First-principles data

tetragonal Ba₂Pt₃CuGe₄ (space group P4̄m2, no. 115), neutral Ge-on-Pt antisite defect (5-fold site), 30 atoms/cell
functional: r2SCAN
mean radial displacement of the defect's first coordination shell (positive outward): 0.104 angstrom
maximum atomic displacement in the host lattice: 0.252 angstrom

MoCu4 (space group I4/mmm), (110) surface, 5.4 Å film
functional: HSE06
remark: doubtful: it includes the strain energy of another functional's geometry
γ_surf: 2.0 J/m²

orthorhombic Pd₄Ni₂Ge₂Si (space group Amm2, no. 38), Au incorporated on the Pd sublattice (site 1 of 3), site fraction 1/16
functional: r2SCAN
substitution energy E_sub: 1.0 eV

MgRhSi2 (space group Cmcm), neutral Rh-on-Si antisite, 32-atom cell
functional: HSE06
electronic density of states near the Fermi level (within about 0.4 eV): 0.258 states/eV per atom

monoclinic TaW₃S₇Se (space group Pm, no. 6), Cl incorporated on the S sublattice (site 5 of 7), site fraction 1/28
functional: rev-vdW-DF2
remark: doubtful: it includes the strain energy of another functional's geometry
substitution energy E_sub: -0.2 eV

hexagonal ordered W₀.₇₅Mo₀.₂₅C (space group P6̄m2, no. 187), (112̄0) surface plane, t_film = 5.8 Å
functional: r2SCAN
electronic density of states near the Fermi level (within about 0.2 eV): 0.525 states/eV per atom

tetragonal LaYCd₆ (space group P4/mmm, no. 123)
functional: vdW-DF2
electronic density of states near the Fermi level (within about 0.4 eV): 0.489 states/eV per atom
GH: 15.09 GPa
VRH-averaged elastic modulus E: 40.73 GPa
elastic constant C11: 70.52 GPa
elastic constant C12: 26.81 GPa
elastic constant C13: 39.87 GPa

monoclinic BaZnIn (space group C2/m, no. 12), (010) surface plane, t_film = 5.0 Å
functional: HSE06
work function φ: 2.6 eV

Dion–Jacobson layered perovskite CsSr₂Nb₃O₁₀, neutral O-site vacancy (5-fold site), 32 atoms/cell
functional: PBEsol
remark: doubtful
total spin moment ms of the cell: 0.306 μB
largest single-site spin moment (m_max): 0.041 μB

rhombohedral Hf₂PSe₂ (space group R3̄m, no. 166), 2D sheet, N = 3 layers
functional: r²SCAN+D3(BJ)
remark: doubtful
work function φ: 5.2 eV

TaRh (space group P2/m)
functional: r²SCAN+SOC
heat of formation: -0.5 eV atom⁻¹

2H-niobium(IV) telluride, neutral Nb-site vacancy, 24 atoms/cell
functional: optB88-vdW
electronic density of states near the Fermi level (within about 0.4 eV): 0.656 states/eV per atom